Simulation summary

We ran HSE06 on Mn replacing Ti (MnTi) in rutile titanium(IV) oxide (P4_2/mnm) (charge 0, spin 3/2, about D2h symmetry, nucleus: O with 1 Mn at 1.90 Å and 2 Ti at 1.93 to 2.00 Å, 1.9 Å from the atom with the most spin, mean of 4 alike) and found that its local p-channel spin population (PAW-sphere projection) is -0.005 electrons. We ran HSE06 on Ir on Ge's site in rutile GeO2 (P42/mnm) (charge 0, spin 1/2, about D2h symmetry, nucleus: O with 2 Ge at 1.88 Å and 1 Ir at 1.94 Å, 1.94 Å from the atom with the most spin, mean of 2 alike) and found that its local p-channel spin population (PAW-sphere projection) is 0.066 electrons. When N on O's site next to Si on Al's site in α-Al2O3 (R-3c) (charge -1, spin 1/2, about C1 symmetry, nucleus: N with 1 Si at 1.68 Å and 3 Al at 1.85 to 1.96 Å, part of the defect, 1.68 Å from the atom with the most spin) is calculated with HSE06 (remark: this charge is never the stable one), the local p-channel spin population (PAW-sphere projection) is 0.026 electrons. We ran HSE06 on a Fe–Al defect pair (FeGa–AlGa) in monoclinic gallium sesquioxide (charge 0, spin 5/2, on the Ga site with 6 O at a mean 2.00 Å and the Ga site with 6 O at a mean 2.00 Å, about C1 symmetry, nucleus: O with 2 Ga at 1.83 Å and 1 Fe at 1.96 Å, 1.96 Å from the atom with the most spin) and found that its local p-channel spin population (PAW-sphere projection) is 0.084 electrons.